[DD-RSH-CAM] monoclinic Mg₃Se₂S (Cc), V_Se, site 4a: 0.38 0.08 0.13 (remark: further charges may be stable): ε(0/2+) − Ev = 2.81 eV, Ec − ε(0/2+) = 2.00 eV, acceptor ionization energy (−/0) = 4.52 eV, Ec − ε(−/0) = 0.28 eV
[r2SCAN] triclinic ordered Hf₀.₂₅Zr₀.₇₅O₂ (P1): cohesive energy with SOC = 7.53 eV atom⁻¹